Calculated properties

- non-crystalline Si₃N₄ with 4.3 surface NH₂ and 4.3 surface NH per square nanometer, reaction Ru(chd)(CO)3 → Ru(chd)(CO)2* + CO (Ru(chd)(CO)3 = tricarbonyl(1,3-cyclohexadiene)ruthenium) at a full inhibitor layer of acetic acid (bound by AcOH + NH2* → C2H3O2* + NH3; 4.3 per nm²), less one molecule per cell,, 1.16 nm² slab cell, gas phase at 10 Pa: transition-state theory on HSE06-D3(BJ)//r²SCAN+rVV10 (remark: not checked against measurements; an unconfirmed saddle; its edge-sharing tetrahedra may be unusually reactive; one patch of a glass that a learned potential made; the slab has a lower form; with estimated vibrations) log10 of the net rate per site in s⁻¹, ignoring competing reactions (150 °C) -12.3, log10 of the net rate per site in s⁻¹, ignoring competing reactions (250 °C) -10.0, log10 of the net rate per site in s⁻¹, ignoring competing reactions (350 °C) -8.5
- SiOCH model surface of methylated a-SiO₂ (2.8 Si-CH₃/nm², 1.4 OH/nm²), reaction O-[C4H12NSi]* + Hf(NMe2)4 → O-Hf(NMe2)3* + [C4H12NSi]NMe2 (Hf(NMe2)4 = tetrakis(dimethylamido)hafnium) at a full inhibitor layer of bis(dimethylamino)dimethylsilane (bound by SiMe2(NMe2)2 + H* → SiC4H12N* + C2H7N; 0.7 per nm²), 1.45 nm² slab cell, gas phase at 10 Pa: transition-state theory on HSE06-D3(BJ)//r²SCAN+rVV10 (remark: not checked against measurements; one patch of a glass that a learned potential made; the slab may have a lower form; with estimated vibrations) log10 of the net rate per site in s⁻¹, ignoring competing reactions (150 °C) -23.2, log10 of the net rate per site in s⁻¹, ignoring competing reactions (250 °C) -19.8, log10 of the net rate per site in s⁻¹, ignoring competing reactions (350 °C) -17.5
- bare Ru(0001) slab, reaction Ru(cymene)(chd) → Ru(cymene)* + chd* (Ru(cymene)(chd) = (1,3-cyclohexadiene)(p-cymene)ruthenium) at a full inhibitor layer of acetic acid (bound by AcOH → C2H3O2* + ½ H2; 7.6 per nm²), 1.57 nm² slab cell, gas phase at 10 Pa: transition-state theory on rev-vdW-DF2//r²SCAN+rVV10 (remark: not checked against measurements; a surface atom is drawn up, over an unknown barrier; from a constrained structure, not a true saddle; the final products' energy is unknown; the inhibitors move aside, over an unknown barrier; with estimated vibrations) log10 of the net rate per site in s⁻¹, ignoring competing reactions (150 °C) -80.1, log10 of the net rate per site in s⁻¹, ignoring competing reactions (250 °C) -65.3, log10 of the net rate per site in s⁻¹, ignoring competing reactions (350 °C) -55.3
- TiN(100) (clean surface), reaction GaCl3 → GaCl2* + Cl*, 1.16 nm² slab cell, gas phase at 10 Pa: transition-state theory on r²SCAN+rVV10 (remark: this method missed its lab check on sticking probabilities; a higher saddle may lie on the way; other bonds change too; the adsorbed molecule has a nearly broken bond; the product can fall back, so it assumes a further step that takes 1 s; the saddle may be that of another motion) log10 of the net rate per site in s⁻¹, ignoring competing reactions (150 °C) 1.0, log10 of the net rate per site in s⁻¹, ignoring competing reactions (250 °C) 0.8, log10 of the net rate per site in s⁻¹, ignoring competing reactions (350 °C) 0.6, log10 of the net rate per site in s⁻¹, ignoring competing reactions (450 °C) 0.5